## CaCuIn2 (Cmcm)
r2SCAN meta-GGA results
mean vibrational wavenumber of the Ca sublattice: 156 cm-1
mean vibrational wavenumber of the Cu sublattice: 129 cm-1
mean vibrational wavenumber of the In sublattice: 102 cm-1

## CuAlSiSe$_4$ (I$\bar{4}$)
r2SCAN meta-GGA results
mean vibrational wavenumber of the Cu sublattice: 117 cm-1
mean vibrational wavenumber of the Al sublattice: 308 cm-1
mean vibrational wavenumber of the Si sublattice: 360 cm-1
mean vibrational wavenumber of the Se sublattice: 154 cm-1

## SrCa$_2$WO$_6$ (R3)
r2SCAN meta-GGA results
mean vibrational wavenumber of the Sr sublattice: 148 cm-1
mean vibrational wavenumber of the Ca sublattice: 225 cm-1
mean vibrational wavenumber of the W sublattice: 183 cm-1
mean vibrational wavenumber of the O sublattice: 419 cm-1

## MnOF$_2$ (P2$_1$/c)
r2SCAN+U results
mean vibrational wavenumber of the Mn sublattice: 213 cm-1
mean vibrational wavenumber of the O sublattice: 392 cm-1
mean vibrational wavenumber of the F sublattice: 257 cm-1

## AuCrS₄ (P2/m, No. 10)
r2SCAN meta-GGA results
mean vibrational wavenumber of the Au sublattice: 117 cm-1
mean vibrational wavenumber of the Cr sublattice: 233 cm-1
mean vibrational wavenumber of the S sublattice: 271 cm-1

## CaNbF$_6$ (P$\bar{1}$)
r2SCAN meta-GGA results
mean vibrational wavenumber of the Ca sublattice: 237 cm-1
mean vibrational wavenumber of the Nb sublattice: 256 cm-1
mean vibrational wavenumber of the F sublattice: 238 cm-1

## CaIrO$_4$ (P2$_1$)
r2SCAN meta-GGA results
average phonon frequency ⟨ω⟩: 358 cm-1
Debye temperature from the first moment of the phonon density of states: 686 K
widest phononic band gap: 107 cm-1
zero-point energy: 66.5 meV per atom
constant-volume specific heat capacity at 298 K: 0.386 J/g·K

## Sr$_3$Cu$_2$Zn$_2$As$_4$ (P$\bar{3}$m1)
r2SCAN meta-GGA results
average phonon frequency ⟨ω⟩: 135 cm-1
Debye temperature from the first moment of the phonon density of states: 259 K
widest phononic band gap: 0 cm-1
zero-point energy: 25.1 meV per atom
constant-volume specific heat capacity at 298 K: 0.322 J/g·K

## Rb$_2$In$_3$ (I4/mmm)
r2SCAN meta-GGA results
mean vibrational wavenumber of the Rb sublattice: 56 cm-1
mean vibrational wavenumber of the In sublattice: 86 cm-1

## CrB-type niobium monoboride
r2SCAN meta-GGA results
mean vibrational wavenumber of the Nb sublattice: 236 cm-1
mean vibrational wavenumber of the B sublattice: 557 cm-1

## Ba$_2$Mn$_2$Bi$_2$O (P6$_3$/mmc)
r2SCAN+rVV10 results
average phonon frequency ⟨ω⟩: 144 cm-1
Debye temperature from the first moment of the phonon density of states: 275 K
widest phononic band gap: 267 cm-1
zero-point energy: 26.7 meV per atom
constant-volume specific heat capacity at 298 K: 0.201 J/g·K

## Sn$_2$(BF$_4$)F$_3$ (Pnma)
r2SCAN+rVV10 results
mean vibrational wavenumber of the Sn sublattice: 123 cm-1
mean vibrational wavenumber of the B sublattice: 894 cm-1
mean vibrational wavenumber of the F sublattice: 297 cm-1

## Sc5Hf3N8 (R-3m)
r2SCAN meta-GGA results
mean vibrational wavenumber of the Sc sublattice: 281 cm-1
mean vibrational wavenumber of the Hf sublattice: 153 cm-1
mean vibrational wavenumber of the N sublattice: 499 cm-1

## tetragonal spinel lithium zinc niobate
r2SCAN meta-GGA results
mean vibrational wavenumber of the Li sublattice: 342 cm-1
mean vibrational wavenumber of the Zn sublattice: 181 cm-1
mean vibrational wavenumber of the Nb sublattice: 248 cm-1
mean vibrational wavenumber of the O sublattice: 442 cm-1

## BTe (R$\bar{3}$m)
r2SCAN+rVV10 results
mean vibrational wavenumber of the B sublattice: 566 cm-1
mean vibrational wavenumber of the Te sublattice: 137 cm-1

## Sr$_2$AlO$_4$ (I4/mmm)
r2SCAN meta-GGA results
average phonon frequency ⟨ω⟩: 302 cm-1
Debye temperature from the first moment of the phonon density of states: 580 K
widest phononic band gap: 0 cm-1
zero-point energy: 56.2 meV per atom
constant-volume specific heat capacity at 298 K: 0.539 J/g·K

## stillwellite-type PrGeBO$_5$ (P3$_1$)
r2SCAN meta-GGA results
mean vibrational wavenumber of the Pr sublattice: 135 cm-1
mean vibrational wavenumber of the Ge sublattice: 308 cm-1
mean vibrational wavenumber of the B sublattice: 822 cm-1
mean vibrational wavenumber of the O sublattice: 500 cm-1

## LaAuGe (P6$_3$mc)
r2SCAN meta-GGA results
mean vibrational wavenumber of the La sublattice: 96 cm-1
mean vibrational wavenumber of the Au sublattice: 80 cm-1
mean vibrational wavenumber of the Ge sublattice: 148 cm-1

## Sr$_3$LaRhO$_6$ (R$\bar{3}$c)
r2SCAN meta-GGA results
mean vibrational wavenumber of the Sr sublattice: 139 cm-1
mean vibrational wavenumber of the La sublattice: 150 cm-1
mean vibrational wavenumber of the Rh sublattice: 239 cm-1
mean vibrational wavenumber of the O sublattice: 363 cm-1

## CsC4O2N2H3S (C2/m)
r2SCAN meta-GGA results
mean vibrational wavenumber of the Cs sublattice: 52 cm-1
mean vibrational wavenumber of the C sublattice: 906 cm-1
mean vibrational wavenumber of the O sublattice: 479 cm-1
mean vibrational wavenumber of the N sublattice: 755 cm-1
mean vibrational wavenumber of the H sublattice: 1702 cm-1
mean vibrational wavenumber of the S sublattice: 235 cm-1

## β-strontium imide
r2SCAN meta-GGA results
mean vibrational wavenumber of the Sr sublattice: 124 cm-1
mean vibrational wavenumber of the N sublattice: 336 cm-1
mean vibrational wavenumber of the H sublattice: 1454 cm-1

## ordered MgSe$_{0.2}$S$_{0.8}$ (I4/mmm)
r2SCAN meta-GGA results
mean vibrational wavenumber of the Mg sublattice: 219 cm-1
mean vibrational wavenumber of the Se sublattice: 148 cm-1
mean vibrational wavenumber of the S sublattice: 222 cm-1

## A-site-ordered spinel CuInCr$_4$S$_8$
r2SCAN meta-GGA results
mean vibrational wavenumber of the Cu sublattice: 121 cm-1
mean vibrational wavenumber of the In sublattice: 136 cm-1
mean vibrational wavenumber of the Cr sublattice: 231 cm-1
mean vibrational wavenumber of the S sublattice: 278 cm-1

## RhPSe (P213)
r2SCAN meta-GGA results
mean vibrational wavenumber of the Rh sublattice: 204 cm-1
mean vibrational wavenumber of the P sublattice: 348 cm-1
mean vibrational wavenumber of the Se sublattice: 207 cm-1